DFT results

## amorphous Al2O3 slab bearing 7.2 OH per square nanometer of surface, band of the O-H stretch of OH bonded to Al (one mode per cell) at the reacting site before the step O-H* + SiMe3(NMe2) → O-SiMe3* + HNMe2, cell area 1.1 nm²
DFT-PBEsol results
remark: not checked against measurements; one small patch, and a learned potential made the glass
infrared intensity (per cell, field normal to the surface): 6.2 km/mol

## amorphous SiO2 between Mo(110) electrodes with 1.8 more O per nm², O atom (bonded to 1 Si at 1.65 Å and 3 Mo at 2.17 to 2.44 Å; 1.5 Å into the amorphous SiO2 from the electrode's outer plane) in a stack
PBEsol ΔSCF on r2SCAN geometries results
remark: atoms' shifts narrowly missed their lab check; one small model of the interface; the stack has a lower, rebuilt form; the shift's zero is unsure by a few tenths of an eV
core-level O 1s binding-energy shift (relative to the mean line 3 to 5.5 Å from the metal in the amorphous SiO2): -0.59 eV
initial-state part of the O 1s shift (relative to the mean line 3 to 5.5 Å from the metal in the amorphous SiO2): 0.91 eV
final-state (screening) part of the O 1s shift (relative to the mean line 3 to 5.5 Å from the metal in the amorphous SiO2): -1.50 eV

## aluminum–ligand bond scission Al(CH3CH(CH2)CH3)Cl2* → AlCl2* + CH3CH(CH2)CH3* on Al/Sc-terminated Al3Sc(111)
harmonic transition-state theory on optB88-vdW//rev-vdW-DF2 results
remark: the same calculation in rev-vdW-DF2 missed its lab check on barriers
log10 of the forward rate constant in s⁻¹ (200 °C): 3.3
log10 of the forward rate constant in s⁻¹ (300 °C): 4.9
log10 of the forward rate constant in s⁻¹ (400 °C): 6.1
log10 of the backward rate constant in s⁻¹ (300 °C, per site at unit coverages): 7.6
log10 of the reaction probability per collision from the gas (300 °C): 0.0

## Hf0.5Zr0.5O2:Ge (polar orthorhombic, Pca2_1) with Ge on 6.25% of cation sites and 3.12% of O sites vacant, the vacancies uncompensated, 0 GPa, Hf15Zr15Ge2O62 quasirandom supercell, single configuration, single domain, 1-axis on the long axis, 3-axis on the polarization vector as defined from cubic fluorite
r2SCAN+rVV10 results
remark: not checked against measurements; functionals disagree widely
piezoelectric constant d33: -4.6 pm/V
piezoelectric constant d33,f of a clamped film (along c): -6.65 pm/V